- wurtzite ZnO (P63mc), Cu on Zn's site next to a vacancy of Zn, charge -2, spin 1/2, about Cs symmetry, nucleus: Zn with 4 O at 1.94 to 1.97 Å, 3.29 Å from the atom with the most spin: HSE06 (remark: the isotropic part lacks core polarization) ⁶⁷Zn principal hyperfine coupling constant (smallest in magnitude) -0.82 MHz, ⁶⁷Zn HFC tensor eigenvalue of intermediate magnitude -1.35 MHz, largest-magnitude principal value of the ⁶⁷Zn hyperfine tensor -1.44 MHz
- IGZO (No. 10), Os atom occupying a Ga lattice site, Ga and Zn ordered in rows, charge +2, spin 1/2, about Cs symmetry, nucleus: Zn with 4 O at 1.92 to 2.05 Å, 3.26 Å from the atom with the most spin, mean of 2 alike: HSE06 (remark: the isotropic part lacks core polarization) ⁶⁷Zn principal hyperfine coupling constant (smallest in magnitude) 5.76 MHz, ⁶⁷Zn HFC tensor eigenvalue of intermediate magnitude 6.12 MHz, largest-magnitude principal value of the ⁶⁷Zn hyperfine tensor 7.11 MHz
- Si2N2O (Cmc21), Zn on Si's site, charge -1, spin 1/2, about C1 symmetry, nucleus: Zn with 1 O at 1.85 Å and 3 N at 1.91 to 2.03 Å, part of the defect, 2.03 Å from the atom with the most spin: HSE06 (remark: the isotropic part lacks core polarization) ⁶⁷Zn principal hyperfine coupling constant (smallest in magnitude) -11.1 MHz, ⁶⁷Zn HFC tensor eigenvalue of intermediate magnitude -13.3 MHz, largest-magnitude principal value of the ⁶⁷Zn hyperfine tensor -21.4 MHz
- bixbyite In2O3 (Ia-3), Zn on In's site next to interstitial H, charge +1, spin 1/2, on the In site with 6 O at a mean 2.19 Å, about C1 symmetry, nucleus: Zn with 4 O at 1.97 to 2.12 Å, part of the defect, 2.61 Å from the atom with the most spin: HSE06 (remark: the isotropic part lacks core polarization) ⁶⁷Zn principal hyperfine coupling constant (smallest in magnitude) -17.6 MHz, ⁶⁷Zn HFC tensor eigenvalue of intermediate magnitude -21.3 MHz, largest-magnitude principal value of the ⁶⁷Zn hyperfine tensor -22.2 MHz
- silicon, Sn-Zn pair (Sn_Si–Zn_Si), charge -1, spin 1/2, about C3v symmetry, nucleus: Zn with 3 Si at 2.33 to 2.34 Å and 1 Sn at 2.66 Å, part of the defect, 2.66 Å from the atom with the most spin: HSE06 (remark: the isotropic part lacks core polarization) ⁶⁷Zn principal hyperfine coupling constant (smallest in magnitude) -2.18 MHz, ⁶⁷Zn HFC tensor eigenvalue of intermediate magnitude -2.18 MHz, largest-magnitude principal value of the ⁶⁷Zn hyperfine tensor 28.2 MHz
- β-silicon nitride, Zn atom occupying a Si lattice site, charge 0, spin 1, about Cs symmetry, nucleus: Zn with 4 N at 1.89 to 1.99 Å, part of the defect, 1.95 Å from the atom with the most spin: HSE06 (remark: the isotropic part lacks core polarization) ⁶⁷Zn principal hyperfine coupling constant (smallest in magnitude) -16.0 MHz, ⁶⁷Zn HFC tensor eigenvalue of intermediate magnitude -17.6 MHz, largest-magnitude principal value of the ⁶⁷Zn hyperfine tensor -19.2 MHz